When missing O atom near the interface of amorphous Al₂O₃ with amorphous InGaZnO₄ (2.4 Å into the amorphous InGaZnO4 from interface 1) is calculated with DFT-r2SCAN (remark: one site in one model; a metastable level in HSE06; the glass itself may hold the carrier; the same calculation in HSE06 missed its lab check), the defect level (+1/0) above EV of a-InGaZnO₄ is 1.46 eV.
When an O vacancy plus 2 H near the a-SiO₂/a-InGaZnO₄ heterointerface, model 2 (1.3 Å into the amorphous InGaZnO4 from interface 2) is calculated with HISS (remark: one site in one model; one charge is only metastable; the passivant doesn't stay bonded at the defect; the same calculation in HSE06 missed its lab check), the defect level (+2/+1) above EV of a-InGaZnO₄ is 5.40 eV.